Calculated properties

Formula; Space group; System; Functional; Remark; Result
gas-phase reaction Al(N(CH3)2)2F → AlH(N(CH3)2)F + CH3NCH2; -; -; RPBE//PBE0-D3(BJ); the same calculation in ωB97M-V missed its lab check on main-group barriers; single-step activation enthalpy at 298 K 154.1 kJ mol⁻¹
gaseous GeCl3(Me-amd); -; name: trichloro(N,N'-dimethylacetamidinato)germane; ωB97X-D3(BJ); -; "Hirshfeld charge of the germanium atom 0.44 e; lowest Hirshfeld partial charge on any Cl atom -0.21 e; maximum Cl partial atomic charge (Hirshfeld) -0.17 e; Hirshfeld charge on the N,N'-dimethylacetamidinato ligand 0.11 e"
alpha-alumina; -; carbon-on-oxygen substitution neighboring a vacant oxygen site (C_{O}–Va_{O}), charge +1, spin 1/2, about C1 symmetry, nucleus: O with 4 Al at 1.86 to 1.99 Å, 2.67 Å from the atom with the most spin; PBEsol on HSE06 geometries; -; "isotropic part of the ¹⁷O hyperfine tensor -22.8 MHz; axial component of the ¹⁷O hyperfine tensor, (A∥ − A_iso)/2 -5.91 MHz; ¹⁷O CQ 2.03 MHz; N↑ − N↓ in the atom's Voronoi cell 0.039 electrons"
wurtzite AlN with Mg on 16.7% of the cation sites and Zr on 16.7% of the cation sites; -; (0001) film at -1% biaxial strain, one quasi-random Al32Mg8Zr8N48 cell; r2SCAN+rVV10; -; "mean Z*⊥(Al), perpendicular to c 2.61 e; mean Z*33 of Al (3 ∥ c) 2.73 e; mean Z*⊥(Mg), perpendicular to c 1.84 e; mean Z*33 of Mg (3 ∥ c) 2.02 e; mean Z*⊥(Zr), perpendicular to c 3.86 e; mean Z*33 of Zr (3 ∥ c) 4.15 e"
elementary step *HBr → *Br + *H on Mo(321); -; -; harmonic transition-state theory on optB88-vdW//rev-vdW-DF2; "the same calculation in rev-vdW-DF2 missed its lab check on barriers; the saddle is mainly another motion than the bond's breaking"; "log10 of the rate constant of the forward reaction in s⁻¹ at 200 °C 12.3; log10 of the rate constant of the forward reaction in s⁻¹ at 300 °C 12.5; log10 of the rate constant of the forward reaction in s⁻¹ at 400 °C 12.6; lg(k_rev/s⁻¹) at 300 °C, site-normalised, unit coverages -11.2; log10 of the reactive sticking coefficient at 300 °C 0.0"
gaseous CoBr2; -; name: cobalt dibromide; ωB97X-D3(BJ); -; zero-point energy correction 0.047 eV
slab model of the monoclinic HfO2 (111) surface (P21/c, free-standing, 5 cation layers); -; at +1.5% biaxial strain, bare; r2SCAN+rVV10; "not checked against measurements; the k-mesh can miss a band edge"; "ionisation potential averaged over the two faces 7.09 eV; electron affinity χ (two-surface average) 2.57 eV; computed energy gap (counting any surface states) 4.5 eV"
one Bi atom on free-standing monolayer h-BN with a four-atom hole (one N and its three neighbours); -; where it lands, in a periodic sheet of 68 atoms; r2SCAN+rVV10; -; "HOMO energy relative to the vacuum level on the atom's side -5.70 eV; bottom empty electronic level, measured from the vacuum level on the side where the atom sits -4.90 eV"
aqueous cleavage of the Si-O bond of Si(OSi(OH)3)F2-OSi(OH)3 (a cluster model of SiO2) by HF with H3O⁺; -; 3 further explicit waters, etchant at 1 mol/L, its parts already together, associative path; ωB97M-V/SMD//B3LYP-D4; this method missed its lab check; "gas-phase electronic term ΔE‡_gas of the Gibbs energy of activation at 25 °C -16.5 kJ mol⁻¹; continuum solvation contribution to ΔG‡ at 25 °C -18.0 kJ mol⁻¹; zero-point energy contribution to the Gibbs free energy of activation at 25 °C 19.0 kJ mol⁻¹; thermal enthalpy component of the free energy barrier at 25 °C -3.5 kJ mol⁻¹; entropic barrier −TΔS‡ at 25 °C 65.8 kJ mol⁻¹"
reaction 3 Mo(PF3)6(g) + 2 Si2Cl6(g) → Mo3Si(s) + 3 SiCl4(g) + 18 PF3(g); -; -; ωB97M(2) with measured sublimation enthalpies and rev-vdW-DF2's formation energy of the solid; the same calculation in ωB97M-V missed its lab check; reaction enthalpy at 298 K 7.33 eV
two-atom system of uncharged He and Pt in free space; -; lowest electronic state found, relative to the separate atoms; scalar-relativistic Hartree-Fock; not checked against measurements; "pair potential V(r) at r = 0.1 Å 9525.7 eV; pair potential V(r) at r = 0.125 Å 6492.4 eV; pair potential V(r) at r = 0.15 Å 4620.5 eV; pair potential V(r) at r = 0.2 Å 2553.8 eV; pair potential V(r) at r = 0.25 Å 1558.0 eV; pair potential V(r) at r = 0.3 Å 1023.6 eV"
cubic Rh7Mg4As6; Im-3m; r2SCAN structure; r2SCAN + Boltzmann transport with a constant relaxation time; this method missed its lab check on Hall coefficients for a constant mean free path; ordinary RH at 295 K (low-field limit, negative if electron-like) 3.95 ×10⁻¹⁰ m³/C
RhCl(CO)2* + Si* → Rh(CO)2* + SiCl* step on the (211) surface of Rh; -; -; r2SCAN+rVV10//rev-vdW-DF2; "this method puts whole depositions too far uphill; the slab's lower magnetic state isn't used"; reaction energy for separately adsorbed reactants and products -0.14 eV
ligand-exchange equilibrium [GeF2(OH)3]⁻ + HF ⇌ [GeF3(OH)2]⁻ + H2O in water; -; -; LC-ωPBE-D3(BJ)/SMD//B3LYP-D4 with no outer waters; not checked against measurements, and ωB97M-V/SMD's mean absolute error on binding constants is 8.1 log units; decadic logarithm of Keq at 25 °C 5.7
Sb-doped wurtzite GaN with Sb on 4.17% of cation sites; -; stress-free, one quasi-random Ga46Sb2N48 cell, single domain; DFT-PBEsol; the same calculation in r2SCAN+rVV10 missed its lab check; "d31 -1.0 pm/V; d15 -2.8 pm/V"
the gas-phase ligand exchange AlH(CH3)2 + AlH(CH3)2 → AlH2(CH3) + Al(CH3)3; -; -; collision-limit rate theory on ωB97M-V//ωB97X-D3(BJ); "not checked against measurements; no saddle was found, and the real rate may be far lower; the pair may be trapped as a complex"; "log₁₀ of the upper-bound fraction of reactive collisions at 100 °C (infinite-pressure limit) -0.5; log₁₀ of the upper-bound fraction of reactive collisions at 200 °C (infinite-pressure limit) -0.5; log₁₀ of the upper-bound fraction of reactive collisions at 300 °C (infinite-pressure limit) -0.5; log₁₀ of the upper-bound fraction of reactive collisions at 400 °C (infinite-pressure limit) -0.5"
Ru (0001), bare; -; "RuO4 adsorbed on a full inhibitor layer of thiophene (bound by thiophene → C4H4S*; 2.5 per nm²), less one molecule per cell,, 1.57 nm² cell, gas at 10 Pa"; transition-state theory on optB88-vdW//r2SCAN+rVV10; "not checked against measurements; with estimated vibrations"; log10 of the equilibrium fractional coverage of the molecular (non-dissociated) precursor state at 250 °C, ignoring its reactions 0.0
substrate-free Hf0.5Zr0.5O2 film with a thickness of 6 cation layers, cut parallel to the (100) plane of the polar Pca21 crystal; -; polar axis c, Hf and Zr in alternate planes, 1×2 cell, bare, doped with 2 N for O and 1 O vacancy per 51 Å² cell, dopants in the second cation layer at the face with the lower vacuum level before doping; r2SCAN+rVV10; not checked against measurements; "mean number of cations bound to N 4; mean distance from N to its bonded neighbours 2.125 angstrom; mean QTAIM charge of N -1.69 e; minimum distance between nitrogen atoms 4.00 angstrom; distance from the O vacancy to the nearest N atom 2.52 angstrom; mean change in the vectors of bonds distant from the dopant sites 0.05 angstrom"
gallium nitride (GaN); -; boron-on-gallium substitution neighboring a magnesium-on-gallium substitution (B_{Ga}–Mg_{Ga}), charge -1, C1 symmetry, local vibrational mode: the 2nd highest of 8; DFT (r2SCAN); may lie within the host's longitudinal optical band; ¹¹B→¹⁰B isotope shift of the harmonic frequency for the defect's B atom 11.2 cm⁻¹
the gas-phase reaction PH2(OSiMe3) → PH2 + OSiMe3; -; -; ωB97M-V//PBE0-D3(BJ); not checked against measurements; "ΔH_diss(298 K) of the bond 389.6 kJ mol⁻¹; ΔG (298 K, 1 bar) 341 kJ mol⁻¹; ΔG (500 K, 1 bar) 306 kJ mol⁻¹; ΔG (700 K, 1 bar) 272 kJ mol⁻¹"
Hf(NH2)I2(a) → HfI2(a) + NH2(a), HfN(100), Hf/N termination; -; -; harmonic transition-state theory on RPBE//rev-vdW-DF2; -; "log10 of the rate constant of the forward reaction in s⁻¹ at 200 °C 1.6; log10 of the rate constant of the forward reaction in s⁻¹ at 300 °C 3.6; log10 of the rate constant of the forward reaction in s⁻¹ at 400 °C 5.0"
gaseous Rh(C5Me5)(CO); -; name: carbonyl(pentamethylcyclopentadienyl)rhodium; PBE0-D3(BJ)//ωB97X-D3(BJ); "not checked against measurements; lacks the spin-orbit correction"; vertical photodetachment energy of the anion 1.49 eV
layered hexagonal GaN, held flat, with Zr substituted on 12.5% of cation sites and 4.17% of cation sites left vacant for charge compensation; -; stress-free, one quasi-random Ga40Zr6N48 cell; DFT (r2SCAN); not checked against measurements; energy above the wurtzite phase 315.8 meV per formula unit
SiH3N(CH3)2(ads) → N(CH3)2(ads) + SiH3(ads) on IrSi(011) with Si termination, axes b < a < c; -; -; rev-vdW-DF2; "not checked against measurements; a pose with a barely broken bond is lower"; reaction energy for separately adsorbed reactants and products -0.81 eV
TiN(111), with a full layer of O in the places of the next N, after adsorbing 3.2 Cl per nm²; -; 0.93 nm² cell; r2SCAN+rVV10; a rebuilt layer, which a real surface needn't reach; "mean Bader charge of lifted surface Ti bonded to 1 Cl from the added atoms, before modification 2.09 e; mean q_Bader(Ti) after modification, lifted surface Ti bonded to 1 added Cl atoms 2.21 e; average length of the intact Ti–O back bonds before surface modification (lifted surface Ti bonded to 1 added Cl) 1.957 angstrom; ⟨d(Ti–O)⟩ after modification (unbroken back bonds, lifted surface Ti bound to 1 added Cl) 1.831 angstrom"
Co(Me-amd) adsorbed on Co(0001); -; Me-amd: N,N'-dimethylacetamidinate; rev-vdW-DF2; -; "q_Bader(ads) -0.23 e; adsorption-induced work function change at a coverage of one adsorbate per 0.85 nm² -1.75 eV; highest harmonic vibrational frequency of the adsorbate 3078 cm⁻¹"
clean amorphous InGaZnO4 surface; -; "surface Ga atom (bonded to 3 O, and to C of the adsorbate; 1.2 Å below the adsorbate-free surface's top heavy atom) beside reacted CF2 (split into CF (on Ga and O) and F (on Ga and Zn)), coverage 0.86 per nm²"; r2SCAN ΔSCF on r2SCAN+rVV10 geometries; "its lab check passed, but had no case like this; one small patch, and a learned potential made the glass; other products may be lower"; "binding energy offset of the gallium 2p3/2 photoemission peak from the substrate's own peak 1.05 eV; ΔBE_initial(Ga 2p3/2) vs. substrate peak 0.80 eV; core-hole screening contribution to the Ga 2p3/2 BE shift relative to the substrate signal 0.25 eV"
the aqueous cleavage of the Ge-H bond of Ge(OH)3-H by F⁻; -; 3 further explicit waters, etchant at 1 mol/L, associative path; ωB97M-V/SMD//B3LYP-D4; this method missed its lab check; "free energy of the pre-reaction complex with respect to the isolated reactants at 25 °C 20.2 kJ mol⁻¹; ΔG_TS1 relative to the sum of the isolated reactants (Ge–F bond making, T = 25 °C) 31.3 kJ mol⁻¹; G(first intermediate, adduct) − G(separated reactants) at 25 °C 27.5 kJ mol⁻¹; relative free energy of TS2 at 25 °C (Ge-H cleavage, separated reactants taken as zero) 147.3 kJ mol⁻¹; Gibbs free energy of the second intermediate (bond cleaved, new group on the central atom) relative to the separated reactants at 25 °C 136.9 kJ mol⁻¹; Gibbs free energy of TS3 (2 H transfers) relative to the separated reactants at 25 °C 149.1 kJ mol⁻¹"
a-Ga2O3; -; O atom (neighbours Ga at 1.83 Å (which has 4 O), Ga at 1.87 Å (5 O), Ga at 2.19 Å (5 O)), defect-free, quenched sample 3, 1 eV broadening, energy scale calibrated to ZnO's measured peak; r2SCAN with half a core hole; "not checked against measurements; a learned potential made the glass"; "cross section at the 1st of 5 maxima in the O K-edge NEXAFS spectrum 1.12 Mb; X-ray absorption cross-section σ at the 2nd of 5 O K-edge peaks 0.88 Mb; O K-edge absorption cross section at the 3rd of 5 peaks 0.63 Mb; O K-edge absorption cross section at the 4th of 5 peaks 0.54 Mb; O K-edge absorption cross section at the 5th of 5 peaks 0.55 Mb"
Σ33 (714)[11-2] symmetric tilt grain boundary in diamond-cubic Si; -; -; DFT-PBEsol; "from thin grains and few k-points, so it can be tenths of an eV off; may depend on the cell's size"; "highest occupied level vs. bulk VBM -0.04 eV; lowest empty level relative to the bulk CBM 0.17 eV"
gaseous CH2=CMeCOOMe; -; name: methyl methacrylate; binary-encounter-Bethe (BEB) theory on Hartree-Fock orbitals with an ωB97M-V threshold; not checked against measurements; "total electron-impact ionization cross section Q_ion(70 eV) 13.6 Å²; total electron-impact ionization cross section Q_ion(100 eV) 13.6 Å²; total electron-impact ionization cross section Q_ion(200 eV) 11.2 Å²; total electron-impact ionization cross section Q_ion(500 eV) 6.79 Å²; total electron-impact ionization cross section Q_ion(1000 eV) 4.17 Å²"
gas-phase dissociative ionization e⁻ + Zr(OMe)4(NH3) → Zr(OMe)4⁺ + NH3 + 2 e⁻; -; -; ωB97M-V//ωB97X-D3(BJ); not checked against measurements; 0 K thermochemical threshold energy 9.54 eV